First-principles data

When a Zn atom (bonded to 4 O at 1.91 to 2.04 Å) in amorphous Ga-Zn mixed oxide with a molar Ga-to-Zn ratio of 1:1 (quenched sample no. 8, free of defects) is calculated with r²SCAN (remark: such values missed their lab check; a learned potential made the glass), the ⁶⁷Zn C_Q is 21.5 MHz and the asymmetry η$_{Q}$ of the quadrupole coupling tensor is 0.29.

When a Zn atom (bonded to 4 O; 3.62 Å from the defect) at an O vacancy (charge +2; the missing O was bonded to 1 In and 3 Zn; nearest metals Zn at 2.1 Å, Zn at 2.1 Å, In at 2.5 Å, Zn at 2.8 Å and In at 3.3 Å) in amorphous In-Zn mixed oxide with a molar In-to-Zn ratio of 1:3 is calculated with HSE06 on r2SCAN geometries (remark: such values missed their lab check; a learned potential made the glass), the ⁶⁷Zn C_Q is 26.7 MHz.

We ran LAK on r2SCAN geometries on a Zn atom (bonded to 4 O; 3.49 Å from the defect) at an O vacancy holding one H (charge -1; as H on metal; the missing O was bonded to 4 Zn; nearest metals Zn at 1.6 Å, Zn at 1.8 Å, Zn at 1.8 Å, Zn at 2.5 Å and Zn at 3.4 Å) in amorphous Ga-Zn oxide (Ga:Zn = 1:5) (remark: such values missed their lab check; a learned potential made the glass; metals trap two of the electrons, and in HSE06 such forms are almost never as stable as charge +1) and found that its ⁶⁷Zn C_Q is -15.5 MHz.

We ran LAK on r2SCAN geometries on a Zn atom (bonded to 4 O; 2.97 Å from the defect) at an O vacancy holding two H (charge +2; as one H on metal and a hydroxyl; the missing O was bonded to 3 In; nearest metals In at 2.0 Å, In at 2.3 Å, In at 2.7 Å, Zn at 2.8 Å and In at 3.5 Å) in amorphous In-Zn oxide (In:Zn = 5:1) (remark: such values missed their lab check; a learned potential made the glass) and found that its ⁶⁷Zn C_Q is -25.1 MHz.

When a Zn atom (bonded to 4 O; 3.71 Å from the defect) at an O vacancy with one H 4.0 Å away (charge -1; as H on metal; the missing O was bonded to 1 Ga and 2 Zn; the metals nearest to the vacant site are Zn at 1.4 Å, Zn at 1.7 Å, Ga at 2.1 Å, Ga at 3.1 Å and Zn at 3.2 Å) in amorphous Ga-Zn mixed oxide with a molar Ga-to-Zn ratio of 1:2 is calculated with HSE06 on r2SCAN geometries (remark: such values missed their lab check; a learned potential made the glass; metals trap two of the electrons, and in HSE06 such forms are almost never as stable as charge +1), the ⁶⁷Zn C_Q is 44.6 MHz.

When a Zn atom (bonded to 4 O; 2.35 Å from the defect) at an O vacancy holding one H (charge -1; as H on metal; the missing O was bonded to 1 In and 3 Zn; nearest metals Zn at 1.9 Å, Zn at 2.0 Å, Zn at 2.1 Å, In at 2.6 Å and Zn at 3.1 Å) in amorphous In-Zn oxide (In:Zn = 1:5) is calculated with HSE06 on r2SCAN geometries (remark: such values missed their lab check; a learned potential made the glass; metals trap two of the electrons, and in HSE06 such forms are almost never as stable as charge +1), the ⁶⁷Zn C_Q is 29.9 MHz.

When a Zn atom (bonded to 4 O; 3.52 Å from the defect) at interstitial H (charge +1; as a hydroxyl; nearest metals Zn at 2.2 Å, Zn at 2.4 Å, Ga at 2.4 Å, In at 2.7 Å and Zn at 2.8 Å) in amorphous In-Ga-Zn-O (In:Ga:Zn = 1:3:6) is calculated with HSE06 on r2SCAN geometries (remark: such values missed their lab check; a learned potential made the glass), the ⁶⁷Zn C_Q is -31.6 MHz.

We ran r²SCAN on a Zn atom (bonded to 5 O; to 4 O without the defect; 3.82 Å from the defect) at an O vacancy holding one H (charge -1; as H on metal; the missing O was bonded to 2 In and 2 Zn; nearest metals Zn at 1.8 Å, Zn at 2.0 Å, In at 2.1 Å, In at 2.6 Å and Zn at 3.8 Å) in InGaZnO$_{4}$ (amorphous) (remark: such values missed their lab check; a learned potential made the glass; it may ionize in a larger cell; metals trap two of the electrons, and in HSE06 such forms are almost never as stable as charge +1) and found that its ⁶⁷Zn C_Q is -13.8 MHz and its asymmetry η$_{Q}$ of the quadrupole coupling tensor is 0.42.